pristine m-ZrO$_{2}$(001), ordered monolayer of the alcohol C8H18O (R-OH → RO* + H*, R = octyl, H* on a surface anion), 3.73 molecules per nm², 1 per cell by rev-vdW-DF2 (remark: not checked against measurements; the surface may rebuild to a lower form) => grafting energy per molecule from the vapour onto the ungrafted surface (favourable when negative) -2.52 eV, energy change per unit area on reaction of the gas with the uncoated surface (negative if energy is released) -9.4 eV/nm²
polar orthorhombic (Pca21) Hf0.5Zr0.5O2 with Ce on 12.5% of the cation sites, (111) film at 0% biaxial strain, one quasi-random Hf14Zr14Ce4O64 cell, uniform polarization reversal through the tetragonal structure by DFT-PBEsol (remark: the same calculation in r2SCAN+rVV10 missed its lab check; real films switch at far lower fields) => ideal coercive field from the steepest point of the switching energy profile, forward 9.6 MV/cm, intrinsic E$_{c}$ from the steepest slope of the path (backward) 9.2 MV/cm
diamond cubic Si in Fd$\bar{3}$m, $\mathrm{Co_{i}}$–$\mathrm{Zn_{Si}}$ center, charge 0, spin 1/2, about Cs symmetry, nucleus: Si with 3 Si at 2.33 to 2.37 Å, 1 Zn at 2.44 Å and 1 Co at 2.64 Å, 2.64 Å from the atom with the most spin, mean of 2 alike by DD-PBE0 on HSE06 geometries (remark: the ground state is unsure; may be spin-contaminated) => spin-up minus spin-down electron count in the atom's Voronoi cell 0.000 electrons
In-Zn-O in the amorphous phase (In:Zn at. ratio 2:1), In atom (bonded to 4 O at 2.00 to 2.15 Å), defect-free, quenched sample 7 by DFT (r2SCAN) (remark: such values missed their lab check, which had only other elements; a learned potential made the glass; the sign means little, as η is near 1) => ¹¹⁵In quadrupolar coupling constant C_Q -249 MHz, EFG asymmetry parameter η 0.91
transition state for N diffusion into Al/Rh-terminated RhAl(110), the most weakly bound atom of an adsorbed layer of 5.3 N atoms/nm² (4 per cell), with the others left on the surface, between its most stable site on the surface and that up to 2.15 Å deep by rev-vdW-DF2 (remark: the highest saddle may be that of a move along the surface) => maximum displacement of a substrate atom due to all N atoms in the supercell 0.65 angstrom, N-induced host strain energy (supercell total for all N atoms) 1.69 eV
C-type Sc$_{2}$O$_{3}$, $\mathrm{Sr_{Sc}}$ defect, on the 8a site with 6 O neighbours at a mean 2.12 Å by hybrid DFT (HSE06) (remark: the host's gap may be too narrow; not checked against measurements) => transition level (+1/−1) above E$_{v}$ 0.95 eV, transition level (+1/−1) below E$_{c}$ 4.76 eV
amorphous Al2O3 on amorphous InGaZn4O7, O atom (bonded to 1 N at 1.54 Å and 2 Al at 1.77 to 1.84 Å; bonded to the added N; 5.1 Å into the amorphous Al2O3 from the interface) at an O vacancy with added N (charge +1; 5.3 Å into the amorphous Al2O3 from the interface) in a stack by r²SCAN ΔSCF on HSE06 geometries (remark: atoms' shifts narrowly missed their lab check; one small model of the interface) => ΔE$_{B}$(O 1s) referenced to the average line position inside the a-Al$_{2}$O$_{3}$ layer without the defect 1.87 eV
(101) facet of SiO$_{2}$ (α-cristobalite) terminated by NH$_{2}$ at an areal density of 4.9 nm⁻², band of the rock of CH3 bonded to C (mixed with the rock of CH2 bonded to C and N; the 3rd highest in wavenumber of 3 such; 2 modes per cell) at the reacting site after the step N-H* + Hf(NEtMe)4 → N-Hf(NEtMe)3* + HNEtMe, 1.6 nm² cell by DFT-PBEsol (remark: not checked against measurements; one of several forms of this termination; the product may have lower forms) => absolute IR intensity A per cell (E-field perpendicular to the surface) 3.1 km/mol